Calculated properties

compound, space group, case, method, remark, specific surface energy [J m⁻²]
Ta₂VRu₅, Pbam, "(100) surface, 10.7 Å film", r2SCAN+SOC, doubtful: it includes the strain energy of another functional's geometry, 3.1
MoRh, P4/mmm, "(110) surface, 7.7 Å film", r2SCAN, -, 3.0
Cu₃O₂F₂, P2₁/c, "(010) surface, 6.0 Å film", r2SCAN, -, 0.8
Y₄InSnC₂, P-6m2, "(11-20) surface, 3.6 Å film", HSE06, doubtful: it includes the strain energy of another functional's geometry, 1.0
La4Y4Sc, I4/mmm, "(001) surface, 10.1 Å film", r2SCAN+SOC, doubtful: it includes the strain energy of another functional's geometry, 0.9
TiWNi2Si2, P21/m, "(010) surface, 5.4 Å film", HSE06, doubtful: it includes the strain energy of another functional's geometry, 2.8
BaGa₂Si₂, Cmcm, "(100) surface, 6.4 Å film", LDA, doubtful: it includes the strain energy of another functional's geometry, 0.9
baria, P6₃/mmc, "(10-10) surface, 15.6 Å film", HSE06, -, 0.5
MgLa3Al2, P-3m1, "(10-10) surface, 9.3 Å film", PBEsol, -, 1.0
MgNiO₃, R-3, "(0001) surface, 18.0 Å film", r2SCAN, -, 1.0
Cd₂OSe, Cmc2₁, "(100) surface, 7.5 Å film", MACE-MPA-0 (machine-learned potential), -, 0.3
AuCu₃In, Imma, "(001) surface, 19.1 Å film", r2SCAN+SOC, doubtful: it includes the strain energy of another functional's geometry, 1.2
orthorhombic ZnSnN2, Pna21, "(010) surface, 10.1 Å film", r2SCAN, -, 1.6
KPrS2, R-3m, "(11-20) surface, 4.1 Å film", MS0, -, 0.5
Ca₂Mn₂P₂N, C2/m, "(010) surface, 9.2 Å film", PBEsol, -, 1.7
La₃RuTe, C2/m, "(010) surface, 8.6 Å film", PET-OMat-S (machine-learned potential), -, 0.6
ordered In₀.₈Ga₀.₂P, I-4, "(100) surface, 9.1 Å film", PBEsol, -, 1.0
RuPt, P-6m2, "(11-20) surface, 5.5 Å film", r2SCAN, -, 2.5
Y₄RhNi, C2/c, "(010) surface, 13.1 Å film", PBEsol, -, 0.9
Pd₇Cu₄Ga, P-3m1, "(10-10) surface, 7.3 Å film", HISS, doubtful: it includes the strain energy of another functional's geometry, 1.5
SrCuSn₂, Cmcm, "(001) surface, 6.8 Å film", PET-OMat-S (machine-learned potential), -, 0.7
HfPt2Cu, Pmmn, "(001) surface, 9.6 Å film", BEEF-vdW, doubtful: it includes the strain energy of another functional's geometry, 1.4
FeRh₄Si₂, R-3m, "(0001) surface, 13.3 Å film", PET-OMat-S (machine-learned potential), -, 1.7
CaPd₂Zn₂, I4/mmm, "(100) surface, 8.2 Å film", HSE06, doubtful: it includes the strain energy of another functional's geometry, 1.0
BaMg2Ge2, I4/mmm, "(100) surface, 4.6 Å film", r2SCAN, -, 0.8
MnGaB, Cmmm, "(110) surface, 5.5 Å film", CHGNet 0.3.0 (machine-learned potential), -, 1.3
MgNiSn2, Cmmm, "(100) surface, 6.9 Å film", r2SCAN+rVV10, doubtful: it includes the strain energy of another functional's geometry, 1.0
Au₁₃Cu₂, P-1, "(110) surface, 7.9 Å film", SG4, doubtful: it includes the strain energy of another functional's geometry, 1.3
gallium(III) antimonide, R-3m, "(0001) surface, 14.2 Å film", PET-MAD-S 1.6 (machine-learned potential), -, 0.7
TiIr, Cmcm, "(010) surface, 12.2 Å film", LDA (VWN), doubtful: it includes the strain energy of another functional's geometry, 2.9
BeZnSn₂As₄, I-42m, "(100) surface, 14.4 Å film", PBEsol, -, 0.9
TiCu₈, I4/mmm, "(110) surface, 10.9 Å film", EAM (force field), -, 1.5